Simulation summary

| formula | symmetry | case | functional | remark | result |
|---|---|---|---|---|---|
| Si5C3 | Pm | at 6 GPa | r2SCAN | - | first-shell Si bond distance (max.) 2.726 Å; relative change in volume ΔV/V0 -3.948 % |
| Sn3N4 | P31c | - | PET-MAD-S 1.6 (machine-learned potential) | - | volume per atom 17.0 Å3/atom |
| BaSrTi2O6 | P4/mmm | P4/mmm order with 33% unlike pairs | PBEsol | - | configurational energy (Fm-3m ordering taken as zero) -6.918 meV/atom |
| FeNi3Si2 | P-3m1 | at 6 GPa | PBE | - | volume per atom 10.6 Å3/atom |
| YAlO3 | R-3c | on the lattice of LaAlO3 | revPBE | - | theoretical energy band gap 4.91 eV |
| Mn4SeTe3 | P4mm | on the lattice of Fe4SeTe3 | rev-vdW-DF2 | - | density of states N(E) averaged over approximately EF ± 0.2 eV 0.768 states/eV per atom; spin polarisation in the vicinity of the Fermi level 59.37 %; largest local magnetic moment (spin contribution) 1.607 Bohr magnetons |
| SiO2 | P6422 | -0.8% biaxial strain in the (0001) plane | non-SCC DFTB (tight binding) | - | elastic strain energy 0.720 meV/atom; mean in-plane normal stress in the tension-positive convention -1.102 GPa |
| KInH2O2 | Amm2 | at 6 GPa | PBE | - | D_calc 3.920 g/cm³; average distance from each atom to its closest neighbor 1.426 Å; average In-site bond length (10 nearest neighbors) 2.732 Å |
| CuBiAsCl | R3m | at 1 GPa | PBE+D3(BJ) | - | relative change in volume ΔV/V0 -2.689 % |
| WMoO6 | P4/mmm | - | PET-OMat-S (machine-learned potential) | - | arithmetic mean of the Voigt and Reuss shear moduli 127.3 GPa; Young's modulus (Voigt–Reuss–Hill average) 316.8 GPa; elastic constant C11 561.9 GPa; elastic constant C12 29.41 GPa; elastic constant C13 28.08 GPa; elastic constant C33 561.4 GPa |
| CsYO2 | P63/mmc | at 4.5 GPa | PBE | - | theoretical lowest direct bandgap 3.134 eV |
| WO2Br2 | Pmma | +1% uniaxial strain along [100], other dimensions held | rev-vdW-DF2 | doubtful | effective mass of electrons 0.38 m_e |
| Ir2Ni2GeSi3 | Pm | - | PBEsol | - | a-axis lattice constant 5.226 Å; unit-cell parameter b 3.461 Å; c lattice constant 5.980 Å; D_calc 10.11 g/cm³; average distance from each atom to its closest neighbor 2.349 Å; conventional unit cell angle β 90.02 ° |
| Pt2CuAl6 | I4/mmm | - | PBE | - | wavenumber of the lowest-lying optical phonon at the Brillouin zone centre (negative if imaginary) 85.21 cm⁻¹ |
| K2TaNbO6 | Amm2 | -0.75% biaxial strain in the (001) plane | PBEsol | - | a-axis lattice constant 3.952 Å; unit-cell parameter b 7.904 Å; c lattice constant 8.087 Å; D_calc 5.891 g/cm³; average distance from each atom to its closest neighbor 2.104 Å; min. Nb–1NN distance 1.891 Å |
| CuCl | - | sheet | PBE | - | CBM depth below vacuum 4.09 eV |
| ZrSnSe4 | P2/m | - | LDA | - | bulk elastic modulus 38 GPa |
| PrVGe3 | P63/mmc | - | PBE | - | E_form -0.50 eV per atom |
| SiSe2 | Ibam | +0.75% biaxial strain in the (100) plane | PBE+D3(BJ) | - | wavenumber of the lowest-lying optical phonon at the Brillouin zone centre (negative if imaginary) 55.85 cm⁻¹; mean high-frequency relative permittivity 5.538; n∞ (orientational average) 2.353 |
| Ba3PbF8 | Pm-3m | - | PBE | - | volume per atom 19.6 Å3/atom |
| Tl2SbBr | P-6m2 | - | rev-vdW-DF2 | - | D_calc 5.938 g/cm³; average distance from each atom to its closest neighbor 3.025 Å; a-axis lattice constant 5.444 Å; c lattice constant 13.30 Å; mean radius of the first coordination shell around the thallium site 3.139 Å |
| WMoSe4 | P-6m2 | - | SevenNet-l3i5+D3(BJ) (machine-learned potential) | - | volume per atom 20.0 Å3/atom |
| RuCoCuAl | F-43m | - | MACE-MPA-0 (machine-learned potential) | - | volume per atom 12.7 Å3/atom |
| Ti2MoNbRu4 | Pmmm | -1.2% biaxial strain in the (100) plane | PET-MAD-S 1.6 (machine-learned potential) | - | volume per atom 14.8 Å3/atom |